Computed values

r2SCAN+D3(BJ) run on Zn2SeS [P-4m2], 3 + 3 superlattice finished: electron effective mass = 0.16 m_e
r2SCAN+D4 run on silicon(IV) sulfide, freestanding sheet finished: ionization potential = 6.72 eV
LDA run on SiGeS2Se2 [C2/m], 1 + 1 superlattice (remark: doubtful: it includes the strain energy of another functional's geometry) finished: formation energy = -0.39 eV/atom
r2SCAN-L run on InGaSSe2, freestanding sheet, bilayer, parallel stacking, Se over Se (remark: doubtful: the k-mesh, or the interpolation on it, may be too coarse) finished: work function = 3.97 eV
AM05 run on ZrMnGaC [P-6m2] finished: density of states within about 0.4 eV of the Fermi level = 0.631 states/eV per atom, spin polarisation near the Fermi level = -22.13 %, largest spin moment on one atom = 1.220 μB
PBEsol run on LiNbO3-type zinc tin trioxide finished: volume = 11.2 Å³/atom
PBEsol run on Hf2CoPt [P2_1/m] finished: density of states within about 0.4 eV of the Fermi level = 0.694 states/eV per atom
r2SCAN run on LaGaTeSe [Pm], 2 + 2 superlattice finished: mean distance from Se to its nearest neighbour = 2.732 Å, mean distance from Te to its nearest neighbour = 2.863 Å
MS1 run on Fe2Pt2NiAuCu2 [P-4m2], SL with (m, n) = (2, 2) finished: density of states within about 0.4 eV of the Fermi level = 0.444 states/eV per atom, spin polarisation near the Fermi level = -40.05 %, largest spin moment on one atom = 3.284 μB
HSE06 run on CdHgZn4Se2Te4 [C222], 1 + 1 superlattice finished: formation energy = -0.45 eV/atom
BLYP run on Cd3MgS4 [R3m] (remark: doubtful: it includes the strain energy of another functional's geometry) finished: formation energy = -0.97 eV/atom
MACE-MPA-0 (machine-learned potential) run on BaLiCuO2 [Imma], SL with (m, n) = (1, 1) finished: shear modulus (Hill average) = 21.54 GPa, Young's modulus (Hill average) = 57.96 GPa, highest zone-centre vibration of the computed cell = 687.9 cm⁻¹, Poisson's ratio (Hill average) = 0.346, longitudinal speed of sound in a polycrystal = 4.341 km/s, transverse speed of sound in a polycrystal = 2.108 km/s
PBEsol run on ScGaNb2O8 [P-1], SL with (m, n) = (2, 2) finished: calculated band gap = 3.28 eV
PET-OMat-S (machine-learned potential) run on MnAsTe2 [P-3m1], SL with (m, n) = (3, 3) finished: volume = 25.0 Å³/atom
PBEsol run on Cd3MgSe2S2 [R3m], 2 + 2 superlattice finished: volume = 25.9 Å³/atom
PBEsol+DMFT run on Ni4CuAu [P-3m1], SL with (m, n) = (1, 1) finished: largest lasting moment of a d shell in the paramagnet = 0.372 μB, largest instantaneous moment of a d shell = 1.027 μB, mass enhancement of the quasiparticles = 2.502
PBEsol run on Ta2Zr2In2AlGa [P4mm], 1 + 1 superlattice finished: density of states within about 0.4 eV of the Fermi level = 0.509 states/eV per atom, shear modulus (Hill average) = 58.84 GPa, Young's modulus (Hill average) = 153.4 GPa, elastic constant C11 = 234.3 GPa, elastic constant C12 = 68.37 GPa, elastic constant C13 = 90.97 GPa
r2SCAN run on SrPbBr [R-3m] (remark: doubtful: it relaxed to a cell whose proportions differ from the given one's by over 8%) finished: formation energy = -1.49 eV/atom
r2SCAN run on NiCu3 [I4/mmm] finished: formation energy = 0.02 eV/atom
LDA run on SnGe4C [Cm] (remark: doubtful: it includes the strain energy of another functional's geometry) finished: formation energy = 0.39 eV/atom
PBEsol run on GdInAl2 [P4/mmm] finished: density = 6.549 g/cm³, mean distance to the nearest neighbour = 3.069 Å, lattice constant a = 4.389 Å, lattice constant c = 4.292 Å, mean distance from Gd to its 12 nearest neighbours = 3.081 Å
PBEsol run on BaPdRuSiGe [C222], SL with (m, n) = (2, 2) finished: formation energy = -0.64 eV/atom
PBEsol+D3(BJ) run on Rb2AgP [Cmcm] (remark: doubtful: it includes the strain energy of another functional's geometry) finished: formation energy = -0.30 eV/atom
RPA@PBEsol run on L12 TiIr3 [Pm-3m] (remark: doubtful: it includes the strain energy of another functional's geometry) finished: formation energy = -0.73 eV/atom